Calculated properties

[HISS] zinc blende GaAs (space group F4̄3m), C-vacancy pair (C_As–V_Ga), N↑ − N↓ equivalent to 1 μB at q = -1 and 2 μB at q = -2, higher-lying local minimum at q = -1 (remark: may be a broken-symmetry spin state; the pair isn't bound at some charges): mass-weighted displacement ΔQ between charge states -1 and -2 = 4.34 amu^½ Å, peak atomic displacement for the -1/-2 charge-state pair = 0.38 Å
[rev-vdW-DF2 on r²SCAN+rVV10 geometries] As₂Se₃ in non-crystalline form, one HF molecule (remark: not checked against measurements; a learned potential made the glass; in some cells a lower path may be missing, or the gas only turns or shifts at the saddle): gas permeation barrier, taken as the maximum insertion energy along the easiest path through the glass with respect to the free gas (median of 5 supercells) = 0.22 eV, median diffusion barrier over 5 cells (highest point on the lowest-barrier path through the glass, relative to the lowest-energy site) = 0.66 eV
[HSE06 on r²SCAN geometries] am-In₂O₃, O atom (neighbours In at 2.11 Å (which has 5 O), In at 2.19 Å (6 O), In at 2.31 Å (6 O), In at 2.34 Å (6 O), In at 2.62 Å (6 O); 2.44 Å from the defect) at an O vacancy (charge +2; the missing O was bonded to 3 In; nearest metals In at 2.2 Å, In at 2.3 Å, In at 2.4 Å, In at 3.1 Å and In at 3.2 Å) (remark: such values missed their lab check; a learned potential made the glass; the sign means little, as η is near 1): C_Q(¹⁷O) = 2.18 MHz, EFG asymmetry parameter η = 0.91
[r²SCAN ΔSCF on r²SCAN+rVV10 geometries] MgO(111) (hydroxylated, bridging OH: 13.1 nm⁻²), W atom (bonded to 6 F, and to O of the surface) of intact adsorbed WF6, areal coverage of 1.09 per square nanometer (remark: its lab check passed, but had no case like this; its calibration, in a metal, may not carry over; at best metastable, as a reacted form is lower; a bond of the surface opens; less sure, as electrons probably drifted into a level that the hole pulls down; functionals disagree widely; less sure for a transition metal in a compound): W 4f7/2 binding energy (referenced to the vacuum level of the adsorbate-free surface, calibrated to one measured line) = 39.59 eV